DFT results

Compound	Symmetry	Case	Theory	Remark	Mean phonon-defect scattering rate at 2 THz (force-constant perturbation only) [ns⁻¹]	Mean phonon-defect scattering rate at 3 THz (force-constant perturbation only) [ns⁻¹]	Mean phonon-defect scattering rate at 4 THz (force-constant perturbation only) [ns⁻¹]	Mean phonon-defect scattering rate at 6 THz (force-constant perturbation only) [ns⁻¹]	Mean phonon-defect scattering rate at 8 THz (force-constant perturbation only) [ns⁻¹]	Mean phonon-defect scattering rate at 12 THz (force-constant perturbation only) [ns⁻¹]
4H-SiC	P63mc, no. 186	substitutional Mn impurity at the C site, 4H, C(k) site, q = +2, 3 unpaired electrons, off-center Mn resembling an interstitial-vacancy pair, phonon-carrier scattering neglected, defect concentration 1×10²⁰ cm⁻³	HSE06 (partly with r2SCAN force constants) + T-matrix and Boltzmann transport	the same calculation in r2SCAN missed its lab check on dopants that give free carriers; the defect's scattering is probably a little low; leaves out scattering by the defect's spin or reorientation; from a small supercell, whose images affect the defect strongly	0.49	3.7	26	120	190	160
wurtzite aluminum nitride	-	Bᵢ, charge state +1, free-carrier scattering neglected, defect concentration 1 × 10²⁰ cm⁻³	r2SCAN + T-matrix and Boltzmann transport	this method missed its lab check on dopants that give free carriers; the defect's scattering is probably a little low	0.53	3.3	16	210	120	94